{"compound": "W2ZrTa3", "space_group": "P4/mmm", "system": "+2% strain applied along the [001] axis", "method": "DFT-r2SCAN", "lattice parameter a [Å]": 3.237, "c [Å]": 10.39, "density ρ [g/cc]": 15.28, "nearest-neighbor distance averaged over all atoms [Å]": 2.813, "minimum distance from Ta to its nearest neighbors [Å]": 2.751, "maximum first-shell bond length around tantalum [Å]": 3.237}
{"compound": "Na2S", "space_group": "P42/mnm", "method": "DFT-HSE06", "lattice parameter a [Å]": 6.117, "c [Å]": 4.389, "density ρ [g/cc]": 1.578, "nearest-neighbor distance averaged over all atoms [Å]": 2.699, "experiment": "Na2S (cubic, Fm-3m): density 1.856 g/cm³ (287 K)"}
{"compound": "Hg3ZnTe4", "space_group": "Amm2", "system": "at 4 GPa", "method": "DFT-r2SCAN", "lattice parameter a [Å]": 4.444, "unit-cell parameter b [Å]": 8.913, "c [Å]": 12.56, "density ρ [g/cc]": 7.856, "nearest-neighbor distance averaged over all atoms [Å]": 2.682, "minimum distance from Hg to its nearest neighbors [Å]": 2.749}
{"compound": "Rh3TiSc2", "space_group": "P4/mmm", "method": "DFT-r2SCAN", "lattice parameter a [Å]": 3.134, "c [Å]": 9.766, "density ρ [g/cc]": 7.728, "nearest-neighbor distance averaged over all atoms [Å]": 2.715}
{"compound": "geikielite (TiMgO3)", "method": "DFT-r2SCAN", "lattice parameter a [Å]": 5.055, "c [Å]": 13.87, "density ρ [g/cc]": 3.903, "nearest-neighbor distance averaged over all atoms [Å]": 1.906, "experiment": "a = 5.054, c = 13.905 Å (geikielite, powder, 298 K, after cooling from 890 C, X-ray diffraction), density 3.896 g/cm³ (geikielite, rhombohedral, X-ray)"}
{"compound": "Hf3Se2", "space_group": "I4/mmm", "method": "r2SCAN+rVV10", "lattice parameter a [Å]": 3.538, "c [Å]": 16.86, "density ρ [g/cc]": 10.91, "nearest-neighbor distance averaged over all atoms [Å]": 2.740}
{"compound": "CaMg5Se6", "space_group": "C2/m", "system": "at 8 GPa", "method": "DFT-r2SCAN", "lattice parameter a [Å]": 6.575, "unit-cell parameter b [Å]": 11.39, "c [Å]": 6.572, "density ρ [g/cc]": 4.548, "nearest-neighbor distance averaged over all atoms [Å]": 2.628, "minimum distance from Mg to its nearest neighbors [Å]": 2.586}
{"compound": "WSTe", "space_group": "R3m", "system": "(0001) in-plane biaxial strain of -1%", "method": "r2SCAN+D3(BJ)", "lattice parameter a [Å]": 3.312, "c [Å]": 40.27, "density ρ [g/cc]": 8.949, "nearest-neighbor distance averaged over all atoms [Å]": 2.514, "minimum distance from Te to its nearest neighbors [Å]": 2.700, "maximum first-shell bond length around tellurium [Å]": 2.702}
{"compound": "solid hydrogen peroxide (HO)", "system": "at 2 gigapascals", "method": "HSE06+D3", "lattice parameter a [Å]": 3.910, "c [Å]": 7.482, "density ρ [g/cc]": 1.975, "nearest-neighbor distance averaged over all atoms [Å]": 0.994, "minimum distance from H to its nearest neighbors [Å]": 0.994, "maximum first-shell bond length around hydrogen [Å]": 0.994, "experiment": "HO (P41212) at ambient pressure: a = 4.004, c = 7.832 Å (single crystal, 110 K, neutron diffraction); HO (solid, P41212) at ambient pressure: density 1.6436 g/cm³ (267 K)"}
{"compound": "Al3InN3P", "space_group": "Pm", "system": "(001) in-plane biaxial strain of -2.25%", "method": "DFT-r2SCAN", "lattice parameter a [Å]": 5.456, "unit-cell parameter b [Å]": 3.289, "c [Å]": 5.935, "density ρ [g/cc]": 4.190, "nearest-neighbor distance averaged over all atoms [Å]": 1.953, "minimum distance from P to its nearest neighbors [Å]": 2.239}
{"compound": "AlCd2LiSe4", "space_group": "I-4", "method": "DFT-r2SCAN", "lattice parameter a [Å]": 5.892, "c [Å]": 11.84, "density ρ [g/cc]": 4.641, "nearest-neighbor distance averaged over all atoms [Å]": 2.480, "minimum distance from Se to its nearest neighbors [Å]": 2.400, "maximum first-shell bond length around selenium [Å]": 2.668}
{"compound": "Ta4CN", "space_group": "I-4m2", "method": "DFT-r2SCAN", "lattice parameter a [Å]": 4.425, "c [Å]": 8.319, "density ρ [g/cc]": 15.29, "nearest-neighbor distance averaged over all atoms [Å]": 2.111}